{"compound": "Sc2NiIn", "space_group": "#123", "system": "(110) surface, 9.0 Å thick film", "method": "HSE06", "remark": "doubtful: it includes the strain energy of another functional's geometry", "surface energy [J/m²]": 1.2}
{"compound": "Pd7AlGe2", "space_group": "I4/mmm", "system": "(100) surface, 6.0 Å film", "method": "r²SCAN+D3(BJ)-ATM", "surface energy [J/m²]": 1.6}
{"compound": "Ba2Pt2Al", "space_group": "#166", "system": "(10-10) surface, 5.0 Å thick film", "method": "HSE06", "remark": "doubtful: it includes the strain energy of another functional's geometry", "surface energy [J/m²]": 0.7}
{"compound": "LaYAgZn", "space_group": "#99", "system": "(110) surface, 5.1 Å thick film", "method": "GGA-PBEsol", "surface energy [J/m²]": 1.0}
{"compound": "V5Ni", "space_group": "#65", "system": "(010) surface, 18.1 Å thick film", "method": "MACE-MPA-0 (machine-learned potential)", "surface energy [J/m²]": 2.8}
{"compound": "Hf2TiNbN4", "space_group": "#160", "system": "(11-20) surface, 6.2 Å thick film", "method": "r²SCAN+D3(BJ)", "remark": "doubtful: it includes the strain energy of another functional's geometry", "surface energy [J/m²]": 3.1}
{"compound": "AuAg2", "space_group": "#71", "system": "(100) surface, 8.5 Å thick film", "method": "SevenNet-0 (machine-learned potential)", "surface energy [J/m²]": 0.9}
{"compound": "Sc4Zn3Al", "space_group": "#166", "system": "(11-20) surface, 4.7 Å thick film", "method": "GGA-PBEsol", "surface energy [J/m²]": 1.5}